| Formula | Space group | Functional | Result |
|---|---|---|---|
| Ba2AuGa3Al4 | P-4m2 | r2SCAN | 11 component of the elastic stiffness tensor in Voigt notation 98.5 GPa; 12 component of the elastic stiffness tensor in Voigt notation 29.8 GPa; 13 component of the elastic stiffness tensor in Voigt notation 44.9 GPa; 33 component of the elastic stiffness tensor in Voigt notation 92.7 GPa; 44 component of the elastic stiffness tensor in Voigt notation 29.0 GPa; 66 component of the elastic stiffness tensor in Voigt notation 35.3 GPa |
| Ni₂Fe₃P₆TeO₂₄ | R3 | r²SCAN+U | atomic volume 12.1 Å³/atom |